First-principles data

- the gas-phase ion-pair formation e⁻ + AcOMe → CH3C(O)OCH2⁺ + H⁻ + e⁻, parent molecule: methyl acetate: r2SCAN-D4//ωB97X-D3(BJ) (remark: not checked against measurements) thermochemical threshold at 0 K 10.63 eV